* amorphous In-Zn-O with In:Zn = 5:1, O atom (neighbours In at 2.11 Å (which has 5 O), In at 2.13 Å (6 O), In at 2.30 Å (5 O), In at 2.38 Å (6 O); 1.7 Å from the defect) at an O vacancy (charge +2; the missing O was bonded to 3 In; nearest metals In at 2.0 Å, In at 2.3 Å, In at 2.7 Å, In at 3.2 Å and In at 3.3 Å): LAK with a full core hole on r²SCAN geometries (remark: such values missed their lab check; a learned potential made the glass) O K-edge XAS onset shift vs. the same atom in the defect-free structure 0.07 eV, centre-of-gravity shift of the O K-edge absorption spectrum with respect to the same atom in the defect-free cell -0.79 eV